Computed values

## K$_{3}$MoCl$_{6}$ (P2$_{1}$/c)
r2SCAN+U+rVV10 and HSE06 results
electronic permittivity: 2.77
ionic permittivity: 3.62
refractive index: 1.66
birefringence: 0.018
reflectance below the gap: 0.062
electronic polarisability: 23.9 Å³ per formula unit
observed: refractive index 1.702 (greatest principal value, N'g)

## PdAuF$_{5}$ (P-1)
r2SCAN and HSE06 results
electronic permittivity: 3.45
ionic permittivity: 1.35
refractive index: 1.86
birefringence: 0.329
reflectance below the gap: 0.090
electronic polarisability: 11.3 Å³ per formula unit

## Sr$_{2}$La$_{2}$O$_{5}$ (Cmce)
HSE06 results
electronic permittivity: 4.00
refractive index: 2.00
birefringence: 0.059
reflectance below the gap: 0.111
electronic polarisability: 17.1 Å³ per formula unit

## PbCl2-type CaF$_{2}$
r2SCAN results
electronic permittivity: 2.33
ionic permittivity: 8.29
refractive index: 1.53
birefringence: 0.004
reflectance below the gap: 0.043
electronic polarisability: 2.70 Å³ per formula unit
observed: CaF2 (Fm-3m): electronic permittivity 2.04, size of the birefringence 0.0025 (evaporated film, from columnar microstructure, optic axis normal to film); CaF2 (fluorite): refractive index 1.434 (single crystal, average index)

## Ag$_{2}$Cu$_{2}$O$_{3}$ (I4$_{1}$/amd)
r2SCAN and PBEsol+U results
electronic permittivity: 8.70
ionic permittivity: 1.91
refractive index: 2.95
birefringence: 0.088
reflectance below the gap: 0.244
electronic polarisability: 15.9 Å³ per formula unit

## CaMnSi2O6 (C2/c)
HSE06 results
electronic permittivity: 2.94
refractive index: 1.72
birefringence: 0.038
reflectance below the gap: 0.069
electronic polarisability: 10.9 Å³ per formula unit
observed: refractive index 1.719 (johannsenite, at 589 nm, middle principal value)

## NaY(BH4)4 (Cmcm)
r2SCAN results
remark: has imaginary modes
electronic permittivity: 2.38
refractive index: 1.54
birefringence: 0.010
reflectance below the gap: 0.046
electronic polarisability: 17.4 Å³ per formula unit
highest polar longitudinal frequency: 2589 cm-1

## Mg$_{2}$CdTeSe$_{2}$ (Cmc2$_{1}$)
HSE06 results
electronic permittivity: 5.07
refractive index: 2.25
birefringence: 0.027
reflectance below the gap: 0.148
electronic polarisability: 23.8 Å³ per formula unit